We ran r²SCAN on anatase-phase TiO₂ (space group I41/amd) with 1.56% of the O atoms replaced by H (9.1×10²⁰ cm⁻³) (periodic array of neutral dopants, at the undoped r2SCAN lattice, no spin-orbit coupling) (remark: not checked against measurements) and found that its E_F − E_C is 0.302 eV.
We ran HSE06 on r²SCAN geometries on ZnO (P63mc) with V on 2.78% of the Zn sites (1.2×10²¹ cm⁻³) (periodic array of neutral dopants, at the undoped r2SCAN lattice, no spin-orbit coupling) (remark: not checked against measurements) and found that its E_F − E_C is 1.174 eV.
We ran TASK on r²SCAN geometries on the P6₃mc phase of InN with 2.78% of its nitrogen atoms replaced by tellurium (8.9×10²⁰ cm⁻³) (periodic array of neutral dopants, at the undoped r2SCAN lattice, no spin-orbit coupling) (remark: not checked against measurements) and found that its Fermi energy measured from the bottom of the conduction band in the dopant-free host with as many added electrons and a uniform neutralizing background is 1.546 eV.
When S-doped AlAs (F-43m, 6.25% of As sites substituted, 1.4×10²¹ cm⁻³) (periodic array of neutral dopants, at the undoped r2SCAN lattice, no spin-orbit coupling) is calculated with LAK on r²SCAN geometries (remark: not checked against measurements), the Fermi energy measured from the bottom of the conduction band in the dopant-free host with as many added electrons and a uniform neutralizing background is 0.446 eV.
We ran HSE06 on r²SCAN geometries on sulfur-doped c-BN (F-43m) (S on 1.56% of N sites, 1.3×10²¹ S atoms per cm³) (periodic array of neutral dopants, at the undoped r2SCAN lattice, no spin-orbit coupling) (remark: not checked against measurements) and found that its Fermi energy measured from the bottom of the conduction band in the dopant-free host with as many added electrons and a uniform neutralizing background is 0.505 eV.
We ran LAK on r²SCAN geometries on Zn2SnO4 (P4122) with H on 3.12% of the O sites (1.5×10²¹ cm⁻³) (periodic array of neutral dopants, site beside 3 Zn and 1 Sn, at the undoped r2SCAN lattice, site symmetry 1, no spin-orbit coupling) (remark: not checked against measurements) and found that its Fermi energy measured from the bottom of the conduction band for rigid filling of the undoped host bands with as many electrons is 1.361 eV and its density of states at the Fermi energy for a rigid-band model of the pristine host with equal electron density is 2.2e+21 per eV per cm³.
We ran LAK on r²SCAN+rVV10 geometries on 2H-WSe2 (P63/mmc) with Cl on 1% of the Se sites (3.2×10²⁰ cm⁻³) (bulk layered crystal, periodic array of neutral dopants, at the undoped r2SCAN+rVV10 lattice, no spin-orbit coupling) (remark: not checked against measurements) and found that its Fermi energy measured from the bottom of the conduction band for rigid filling of the undoped host bands with as many electrons is 0.101 eV and its density of states at the Fermi energy for a rigid-band model of the pristine host with equal electron density is 5e+21 per eV per cm³.
When In2O3 (Ia-3) with Ge on 1.56% of the In sites (4.8×10²⁰ cm⁻³) (periodic array of neutral dopants, site beside 6 O, at the undoped r2SCAN lattice, site symmetry -3, no spin-orbit coupling) is calculated with LAK on r²SCAN geometries (remark: not checked against measurements; another form is close in energy, and other methods may prefer it), the E_F − E_C is 0.814 eV.